[DFT-PBEsol] Mg2Pd3Zn (P4/mmm), (110) surface, 6.3 Å film: workfunction = 4.2 eV
[DFT-PBEsol] USbSe(100) slab (P4/nmm), 8.2 Å film: workfunction = 4.0 eV
[DFT-PBEsol] TiPd7(100) slab (I4/mmm), 9.7 Å film: workfunction = 4.9 eV
[DFT-r2SCAN] Y4HfRh5(110) slab (P4/mmm), 7.0 Å film: workfunction = 3.7 eV
[DFT-r2SCAN] WTi2O6, (10-10) film, about 13 Å thick (on the ordered crystal's own axes), with Nb for the outermost Ti: workfunction = 3.3 eV
[DFT-PBEsol] ScHfZn2(110) slab (P4/mmm), 6.9 Å film: workfunction = 4.0 eV
[DFT (LDA)] MoRu6, (001)-cut slab, about 12 Å thick ({210} on the underlying cubic axes): workfunction = 4.6 eV
[DFT-PBEsol] Zn2InSb2 (P-3m1), (11-20) surface, 6.5 Å film: workfunction = 4.6 eV
[DFT-PBEsol] Zr2Co2Al(010) slab (Immm), 7.8 Å film: workfunction = 4.3 eV
[OFR2] bcc Au(311) slab, 12.2 Å film: workfunction = 5.2 eV; vs experimental value: Au (Fm-3m): work function 5.1 eV (photoelectric)
[DFT-r2SCAN] MgNbCo2 (P4/mmm), (110) surface, 4.3 Å film (remark: doubtful): workfunction = 4.1 eV
[DFT-HSE06] Mn2FeGa(110) slab (Fm-3m), 6.1 Å film (remark: doubtful: the cells may be in different spin or electronic states, so their differences needn't come from the stated change): workfunction = 4.5 eV
[DFT-HSE06] BaMgAg, (001)-cut slab, about 9 Å thick (on the ordered crystal's own axes), with Eu for the outermost Ba: workfunction = 2.6 eV
[DFT-PBEsol] Ni2SnSb(010) slab (Pbcm), 10.2 Å film: workfunction = 4.5 eV
[DFT-r2SCAN] RuCoCu2(110) slab (P4/mmm), 5.3 Å film (remark: doubtful: the cell isn't fully relaxed): workfunction = 4.5 eV
[DFT-PBEsol] CaS2O6, sodium on the calcium site in a sheet, 1 in 4: workfunction = 8.0 eV
[DFT-HSE06] MgPtAs(110) slab (F-43m), 12.8 Å film: workfunction = 4.3 eV
[DFT-PBEsol] ScBiSe(110) slab (P4/nmm), 5.4 Å film: workfunction = 3.6 eV
[BEEF-vdW] WPt4Cu3(100) slab (I4/mmm), 7.8 Å film: workfunction = 5.3 eV
[r²SCAN+SOC] Hf6CuAs2(10-10) slab (P-62m), 19.0 Å film: workfunction = 3.9 eV
[DFT-PBEsol] Sc2Te, (100)-cut slab, about 8 Å thick: workfunction = 3.6 eV
[DFT-r2SCAN] LaYNi2Ge4(110) slab (Amm2), 7.4 Å film: workfunction = 3.8 eV
[DFT-PBEsol] Y3Pt(001) slab (Pnma), 6.4 Å film: workfunction = 3.4 eV
[r²SCAN+D3(BJ)-ATM] VMoN2(11-20) slab (P-6m2), 7.0 Å film: workfunction = 4.4 eV